1. HfMgTi<sub>2</sub>P<sub>2</sub> (space group I4mm): PBEsol formation energy -0.87 eV/atom
2. Sc<sub>4</sub>GaC<sub>2</sub>Bi (space group P-6m2): r2SCAN density of states within about 0.2 eV of the Fermi level 0.276 states/eV per atom, shear modulus (Hill average) 60.85 GPa, Young's modulus (Hill average) 150.6 GPa, elastic constant C11 197.8 GPa, elastic constant C12 65.90 GPa, elastic constant C13 39.83 GPa
3. CdHg3S4 (space group P-43m), +1.5% biaxial strain in the (110) plane: PBEsol energy relative to the unstrained cell 2.842 meV/atom, mean in-plane stress, positive in tension 1.272 GPa
4. NaAuSe (space group P6<sub>3</sub>/mmc): PBEsol elastic constant C44 8.21 GPa, Poisson's ratio (Hill average) 0.375, longitudinal speed of sound in a polycrystal 2.789 km/s, transverse speed of sound in a polycrystal 1.248 km/s, elastic Debye temperature 148.3 K
5. L12-ordered CoPt<sub>3</sub>, -1% isotropic strain within the (110) plane: PBEsol+DMFT largest lasting moment of a d shell in the paramagnet 1.635 μB, largest instantaneous moment of a d shell 1.924 μB, mass enhancement of the quasiparticles 3.214
6. BaLaMn<sub>2</sub>S<sub>5</sub> (space group P4/mmm), under 4 GPa: PBEsol+SOC magnetic moment 0.79 μB/atom
7. Pd<sub>6</sub>Si (space group P4/mmm), under 2 GPa: r2SCAN density of states within about 0.2 eV of the Fermi level 0.483 states/eV per atom
8. NaHTe (space group P4/nmm): rev-vdW-DF2 formation energy -0.34 eV/atom